Calculated properties

amorphous Al2O3 with 7.2 OH groups/nm², Al atom (bonded to C and 2 Cl, and to O of the surface) of intact adsorbed AlMeCl2, coverage 0.90 per nm² by r2SCAN ΔSCF on r2SCAN+rVV10 geometries (remark: its lab check passed, but had no case like this; one small patch, and a learned potential made the glass; the surface is metastable, as it has a lower form) => binding energy offset of the aluminum 2p3/2 photoemission peak from the substrate's own peak 0.35 eV, Al 2p3/2 CLS in the initial-state approximation, relative to the substrate peak 0.21 eV, final-state (screening) contribution to the Al 2p3/2 binding energy shift from the substrate line 0.14 eV